DFT results

formula; space group; method; result
Cu1 F6 Li1 Rh1; C2/c; r2SCAN+U; "average QTAIM atomic volume of Li 2.8 Å^3; average QTAIM atomic volume of Cu 8.9 Å^3; average QTAIM atomic volume of Rh 11.8 Å^3; average QTAIM atomic volume of F 12.2 Å^3"
Al1 H8 N4 Rb1; P4/n; r2SCAN+rVV10; "average QTAIM atomic volume of Rb 26.1 Å^3; average QTAIM atomic volume of Al 3.8 Å^3; average QTAIM atomic volume of N 18.5 Å^3; average QTAIM atomic volume of H 3.7 Å^3"
F13 Rb1 Sb4; I4/m; r2SCAN+rVV10; "average QTAIM atomic volume of Rb 22.4 Å^3; average QTAIM atomic volume of Sb 18.3 Å^3; average QTAIM atomic volume of F 14.6 Å^3"
Ag3 Au2 Bi2; C2/m; r2SCAN meta-GGA; "average QTAIM atomic volume of Ag 18.6 Å^3; average QTAIM atomic volume of Au 22.3 Å^3; average QTAIM atomic volume of Bi 25.3 Å^3"
K2PaNpS4; P2/m; r2SCAN+rVV10; "average QTAIM atomic volume of K 20.6 Å^3; average QTAIM atomic volume of Pa 21.5 Å^3; average QTAIM atomic volume of Np 21.5 Å^3; average QTAIM atomic volume of S 31.6 Å^3"
LuRu3O9; P21/m; r2SCAN meta-GGA; "average QTAIM atomic volume of Lu 11.3 Å^3; average QTAIM atomic volume of Ru 9.9 Å^3; average QTAIM atomic volume of O 11.7 Å^3"
Mg2 Zr1; I4/mmm; r2SCAN meta-GGA; "average QTAIM atomic volume of Mg 12.7 Å^3; average QTAIM atomic volume of Zr 41.5 Å^3"
Al1 Ce1 Rh1; Pnma; r2SCAN meta-GGA; "average QTAIM atomic volume of Ce 20.4 Å^3; average QTAIM atomic volume of Rh 27.8 Å^3; average QTAIM atomic volume of Al 11.2 Å^3"
Au5 In1 La6; Immm; r2SCAN meta-GGA; "average QTAIM atomic volume of La 23.3 Å^3; average QTAIM atomic volume of Au 31.8 Å^3; average QTAIM atomic volume of In 30.8 Å^3"
Ca6 Rh1 Sr1; C2/c; r2SCAN meta-GGA; "average QTAIM atomic volume of Sr 44.1 Å^3; average QTAIM atomic volume of Ca 34.1 Å^3; average QTAIM atomic volume of Rh 73.2 Å^3"
F5 K1 Rh1; Imma; r2SCAN meta-GGA; "average QTAIM atomic volume of K 19.4 Å^3; average QTAIM atomic volume of Rh 10.8 Å^3; average QTAIM atomic volume of F 15.1 Å^3"
Sc5 Se4 Si1; I4/m; r2SCAN meta-GGA; "average QTAIM atomic volume of Sc 11.5 Å^3; average QTAIM atomic volume of Si 30.2 Å^3; average QTAIM atomic volume of Se 29.3 Å^3"